Simulation summary

Compound & Symmetry & Method & Result \\
\hline
LiEuCl$_3$ & Pnma & r²SCAN & formation enthalpy -2.45 eV/atom \\
LaZnSi & P6$_3$/mmc & PBE & magnetic moment 0.00 Bohr magnetons per atom \\
AuI2Cl & P21/m & r2SCAN+rVV10 & theoretical smallest direct gap 1.14 eV \\
SrCrAs & P4/nmm & r²SCAN & magnetic moment 0.00 Bohr magnetons per atom \\